Simulation summary

TiNbO4 [Cmmm], -1.5% uniaxial strain along [100] by r2SCAN -> V/N 11.0 Å^3/atom
PbSnGe2 [Pmm2, orthorhombic], +1.6% strain applied along the [001] axis by PBE -> V/N 31.7 Å^3/atom
B2AlP2As [P3m1, trigonal], +1.2% strain applied along the [0001] axis by PBE+D3 -> V/N 15.3 Å^3/atom
NiAs-type aluminum phosphide by PBE+D3(BJ) -> V/N 15.6 Å^3/atom